Simulation summary

Sodium replacing aluminum (NaAl) in alpha-Al2O3 (defect charge -2, C3 point symmetry) was studied in PBEsol at r²SCAN's lattice, where its ⟨d(Na–O)⟩ over 3 O neighbors of the defect Na equals 2.024 Å. An oxygen monovacancy neighboring sodium replacing zinc (VO–NaZn) in O1 Zn1 (charge state +1, C1 symmetry, close to Cs) was studied in PBEsol at r²SCAN's lattice, where its ⟨d(Na–O)⟩ over 3 O neighbors of the defect Na equals 2.186 Å.